Computed values

beta-silicon nitride, vacancy–phosphorus complex (Va_N–P_Si), charge -1, spin 1/2, on the N site with 3 Si at a mean 1.74 Å, about C1 symmetry, nucleus: Si with 4 N at 1.73 to 1.74 Å, 5.03 Å from the atom with the most spin by PBEsol on HSE06 geometries (remark: this charge is never the stable one) → N↑ − N↓ in the atom's Voronoi cell 0.015 electrons
AlMe2Cl adsorbed on fluorinated anatase TiO2(001), with 4.7 terminal F per nm², adsorbed without dissociation, 0.78/nm² by r²SCAN+rVV10 (remark: the real surface's reconstruction is left out) → E_def(surface) 1.30 eV, E_def(adsorbate) 0.80 eV, interaction energy of the deformed adsorbate and surface -3.75 eV, ΔE_c,nl on adsorption (nonlocal dispersion term) -0.35 eV
180-degree domain wall lying in (100) in ferroelectric Pca21 ZrO2, with the tetragonal pattern reversed and the polar layers in register, at +1% biaxial strain across the polar axis by r²SCAN+rVV10 (remark: not checked against measurements) → domain wall formation energy per unit area 273.3 mJ/m², barrier for the whole domain wall to move one step, with oxygen crossing the cation plane 19.4 mJ/m², field that removes the barrier for the whole wall to move at 0 K (with oxygen crossing the cation plane) 2.1 MV/cm, polarization jump across the wall, with O passing through the cation plane 135.7 μC/cm2, wall-normal expansion -8 pm
polar Pca2_1 Hf0.5Zr0.5O2(001) slab between the (110) faces of two tungsten electrodes shorted together, 8 cation planes thick, ordered alloy, bcc W strained to fit the film, abrupt single-domain model, polarization counted from cubic fluorite, with 1 O removed for each outermost cation at its top interface, polarized away from the top interface by LDA on r²SCAN+rVV10 geometries (remark: not checked against measurements) → change in electron barrier height at the top interface relative to the stoichiometric interface -0.12 eV